{"formula": "PdRuIr2Te8", "sg": "#11", "case": "(30-1) face", "xc": "r2SCAN+rVV10", "work function φ [eV]": 5.14}
{"formula": "Y2CoSi", "sg": "#194", "xc": "r²SCAN", "E_form [eV atom⁻¹]": -0.47}